{"compound": "Li₆S₆U", "space_group": "R3̄m", "method": "r2SCAN shifted to the HSE06 gap", "theoretical absorption onset relative to the band gap [eV]": 0.36, "absorption threshold for vertical transitions at α = 10 μm⁻¹ [eV]": 2.96, "α_direct at λ = 589 nm [per μm]": 0.00, "ideal solar conversion efficiency of a 0.5 micron thick PV cell without phonon-assisted absorption [%]": 10.9}
{"compound": "La2Mg3SiP6", "space_group": "Pnma", "method": "DFT (r2SCAN)", "average Bader charge of La [e]": 1.68, "average Bader charge of Mg [e]": 1.64, "average Bader charge of Si [e]": 1.96, "average Bader charge of P [e]": -1.71}
{"compound": "S₄Tl₃U", "space_group": "Cmmm", "method": "r2SCAN+rVV10", "conduction-band density-of-states effective mass [m0]": 7.5, "effective density of states in the conduction band at room temperature [cm^-3]": 5.1e+20, "ΔE to next CB (same spin) [eV]": 0.00, "hole effective mass [m0]": 0.82, "mh* (DOS) [m0]": 2.0, "Nv at room temperature [cm^-3]": 7.1e+19}
{"compound": "YPS", "space_group": "Pnma", "method": "DFT (r2SCAN)", "ε2^inter(0.5 eV)": 0.60, "ε2^inter(0.75 eV)": 3.0, "ε2^inter(1 eV)": 3.2, "ε2^inter(1.25 eV)": 3.1, "ε2^inter(1.5 eV)": 2.9, "ε2^inter(2 eV)": 4.8}
{"compound": "IrNi₅Rh₆", "space_group": "Cmmm", "method": "DFT (r2SCAN)", "net spin moment [Bohr magnetons per atom]": 0.67}
{"compound": "CaCrO₇P₂", "space_group": "P1̄", "method": "r2SCAN+U", "shear elastic modulus [GPa]": 36.6, "modulus of elasticity [GPa]": 92.8, "transverse contraction ratio": 0.27, "density [g/cm3]": 3.37, "bulk modulus B [GPa]": 59.5, "AU": 2.5}
{"compound": "CaGa₄Pd₂Rh", "space_group": "R3̄m", "method": "DFT (r2SCAN)", "electronic density of states at the Fermi level N(EF) [per eV per atom]": 0.44}
{"compound": "Rb2YBiS4", "space_group": "P2/m", "method": "r2SCAN+SOC", "Eg (r2SCAN+SOC) [eV]": 1.89}
{"compound": "CuIrNSr₂", "space_group": "P4/mmm", "method": "DFT (r2SCAN)", "remark": "metallic, and in good metals electrons carry most of the heat", "bulk-to-shear modulus ratio": 1.90, "longitudinal sound velocity vL [km s⁻¹]": 4.34, "vt [km s⁻¹]": 2.41, "mean sound velocity vm [km s⁻¹]": 2.68, "θ_Debye [K]": 287, "κL,min [W/mK]": 0.65}
{"compound": "AsCs₂Pd", "space_group": "Cmcm", "method": "r2SCAN+rVV10", "dNN(Pd–As) [angstrom]": 2.44, "dNN(Cs–As) [angstrom]": 3.65}
{"compound": "MgO₄Ti₂", "space_group": "P1", "method": "r2SCAN+U", "average Bader volume of Mg [Å^3]": 4.9, "average Bader volume of Ti [Å^3]": 8.5, "average Bader volume of O [Å^3]": 14.0}
{"compound": "GdLiPdSn", "space_group": "F4̄3m", "method": "hybrid DFT (HSE06)", "theoretical energy gap [eV]": 0.45}